We ran HSE on ScHfIr2 (space group I4/mmm, #139) (remark: doubtful: it includes the strain energy of another functional's geometry) and found that its formation energy is -1.15 eV/atom.

We ran WC on a neutral O vacancy defect (VO) (site 2 of 5) in NaBaScSi2O7 (space group P21/m, #11) (24-atom supercell, elemental reference states) (remark: doubtful: it includes the strain energy of another functional's geometry) and found that its formation energy is 5.74 eV.

We ran r²SCAN on a C-for-N substitution (CN) (site 4 of 8) in NbMo3N4 (space group P3m1, #156) (4.17% C doping) and found that its density of states within about 0.4 eV of the Fermi level is 0.350 states/eV per atom.

When the (100) facet of Cd2HgTe3 (space group Cmc21, #36) (13.8 Å thick layer) is calculated with HSE, the calculated smallest direct gap is 1.681 eV.

We ran AM05 on a neutral Fe vacancy (site 2 of 3) in Hf6Fe5Ni (space group Immm) (24-atom cell, from the pure elements) (remark: doubtful: it includes the strain energy of another functional's geometry) and found that its formation energy is 1.32 eV.

We ran HISS on a 2D sheet of Ta2W2S7Se (space group Cm, #8) (number of layers: 2) and found that its calculated smallest direct gap is 0.584 eV.

When nickel(II) perrhenate (space group P-3m1, #164) is calculated with HISS, the hole mass (harmonic mean over directions) is 3.193 m_e and the largest spin moment on one atom is 1.783 μB.

We ran r²SCAN on LaIr3Pt2 (space group P6/mmm, #191) and found that its lattice constant a is 5.362 Å and its lattice constant c is 4.353 Å.

We ran GGA-PBEsol on Pt2AuTe3 (space group P-3m1, #164) and found that its bulk modulus is 80 GPa.

We ran GGA-PBEsol on the (11-20) facet of CaMn2Sb2 (space group P-3m1, #164) (8.3 Å thick layer) (remark: not the ground state) and found that its surface energy is 0.72 J/m2.

When MgBeZn2O4 (space group I-42m, #121) is calculated with r²SCAN, the median energy of the optical transitions is 10.13 eV.

When a K-for-Mo substitution (KMo) (site 1 of 2) in molybdenum mononitride (space group P63/mmc, #194) (1/16 substitution) is calculated with GGA-PBEsol, the density of states within about 0.4 eV of the Fermi level is 0.381 states/eV per atom.

When a neutral In vacancy defect (VIn) (site 1 of 2) in TlIn4I5 (space group Immm, #71) (30-atom supercell, elemental reference states) is calculated with GGA-PBEsol, the formation energy is 0.39 eV.

When a film with its surfaces parallel to the (100) planes of CaIrSn (about 11 Å thick, orientation given in the ordered crystal's axes, with lanthanum in place of the outermost calcium) is calculated with GGA-PBEsol, the density of states within about 0.2 eV of the Fermi level is 0.548 states/eV per atom.

When MgPb2Sn3Te6 (space group C2/m, #12) is calculated with DFT-LDA, the calculated widest gap near the Fermi level is 0.414 eV and the calculated gap between filled and empty levels is 0.414 eV.

When a Mn-for-vanadium substitution (Mn_V) in TiVMo2N4 (space group P3m1, #156) (1/4 substitution) is calculated with HSE12s (remark: doubtful: the cells may differ in a second way, such as a distortion that only some of them made, so their differences needn't come from the stated change), the density of states within about 0.4 eV of the Fermi level is 0.310 states/eV per atom.

When the (11-20) surface of ScHfP2 (space group R-3m) (12.9 Å film) is calculated with optB86b-vdW, the work function is 4.08 eV.

When an As-for-Ge substitution (AsGe) (next to 1 Ge and 3 Si) in SiGe (space group P21/m, #11) (12.5% As doping) is calculated with HSE, the calculated widest gap near the Fermi level is 0.837 eV and the calculated gap between filled and empty levels is 0.000 eV. Measurements on Si0.5Ge0.5 (alloy, amorphous) find an optical gap of 1.43 eV (film, hydrogenated a-Si,Ge:H, about 50 at.% Ge, magnetron sputtered, Tauc plot).

We ran HSE on a neutral O vacancy (4-fold site) in ZnSiO3 (space group Pnma) (40-atom cell) and found that its calculated widest gap near the Fermi level is 3.639 eV and its calculated gap between filled and empty levels is 3.639 eV.

We ran r²SCAN+SOC on the (100) facet of CaPdBi (space group Pnma, #62) (11.1 Å thick layer) (remark: doubtful: it includes the strain energy of another functional's geometry) and found that its surface energy is 0.79 J/m2.

When the (100) facet of Tl2MnSiSe4 (space group I-42m, #121) (7.9 Å thick layer) is calculated with GGA-PBEsol (remark: not the ground state), the surface energy is 0.19 J/m2.

When Ag3Cu2Pt2 (space group Fmmm) is calculated with r²SCAN, the volume is 15.0 Å³/atom.

When the (100) facet of Au6In2Sn (space group C2/m, #12) (4.3 Å thick layer) is calculated with HISS (remark: doubtful), the work function is 4.31 eV.

When the (11-20) facet of MgCd3STe3 (space group P3m1, #156) (4.5 Å thick layer) is calculated with DFT-LDA, the calculated band gap is 2.53 eV.